Calculated properties

tetragonal K₅RbOTe₂ (No. 107) | r2SCAN | mass density: 2.952 g/cc | nearest-neighbor distance averaged over all atoms: 2.796 Å | a: 7.643 Å | lattice parameter c: 10.63 Å | average distance between each Rb atom and its closest neighbour: 2.613 Å | average distance between each K atom and its closest neighbour: 2.496 Å
monoclinic Cd₅ZnTe₄Se₂ (No. 8) | HSE06 | mass density: 5.594 g/cc | nearest-neighbor distance averaged over all atoms: 2.668 Å | a: 23.37 Å | b-axis length: 4.488 Å | lattice parameter c: 7.334 Å | β (conventional cell): 90.02 degrees